DFT results

Crystal, Space group, Case, Functional, net spin moment [μ_B/atom]
FeGaPt2, "I4/mmm, #139", uniaxially strained by -2% along [001], r²SCAN, 0.86